First-principles data

At the TM level, UReB3 (P6_3/mmc) shows a density of states within about 0.4 eV of the Fermi energy of 0.755 states/eV per atom.
According to r²SCAN+SOC, a neutral vacant F site in PtAgF6 (R-3) (32-atom cell) has a density of states within about 0.4 eV of the Fermi energy of 0.616 states/eV per atom.
At the r2SCAN level, Fe substituting for Co (next to 9 Co and 3 Cu) in Co3Ni3Cu (R3m) (8.33% Fe) shows a density of states within about 0.4 eV of the Fermi energy of 0.916 states/eV per atom, a spin polarisation near the Fermi level of -69.28 %, a cell spin magnetic moment of 29.99 μ_B and a largest local magnetic moment (spin contribution) of 2.824 μ_B.
According to PBEsol, a neutral O vacancy (site 2 of 3) in SrIrCuO5 (C2/c) (32-atom cell) has a density of states within about 0.4 eV of the Fermi energy of 0.673 states/eV per atom, a spin polarisation near the Fermi level of -0.14 %, a cell spin magnetic moment of 0.333 μ_B and a largest local magnetic moment (spin contribution) of 0.227 μ_B.
At the PBEsol level, a neutral Al vacancy in Hf4GaAlN2 (P-6m2) (32-atom cell) shows a density of states within about 0.4 eV of the Fermi energy of 0.404 states/eV per atom.
At the r2SCAN level, NaAlSi (P4/nmm) shows a density of states within about 0.4 eV of the Fermi energy of 0.110 states/eV per atom.
At the HSE12s level, Zr substituting for Nb in NbVMo6 (Amm2) (1 in 4) shows a density of states within about 0.4 eV of the Fermi energy of 0.430 states/eV per atom.
According to HSE06, Ti6N (C2/m) has a density of states within about 0.4 eV of the Fermi energy of 0.478 states/eV per atom.